Simulation summary

4H-SiC, Cr substituting for C (CrC), Cr_C at the k site of the 4H polytype, relaxed off-site to a vacancy-interstitial-like geometry, +1 charge state with 3 unpaired electrons, 1×10²⁰ defects cm⁻³, without free-carrier scattering | r²SCAN + T-matrix and Boltzmann transport (remark: this method missed its lab check on dopants that give free carriers; the defect's scattering is probably a little low; leaves out scattering by the defect's spin or reorientation) | average inverse relaxation time for phonon-defect scattering at 2 THz 0.66 ns⁻¹ | average inverse relaxation time for phonon-defect scattering at 3 THz 5.6 ns⁻¹ | average inverse relaxation time for phonon-defect scattering at 4 THz 85 ns⁻¹ | average inverse relaxation time for phonon-defect scattering at 6 THz 140 ns⁻¹ | average inverse relaxation time for phonon-defect scattering at 8 THz 230 ns⁻¹ | average inverse relaxation time for phonon-defect scattering at 12 THz 160 ns⁻¹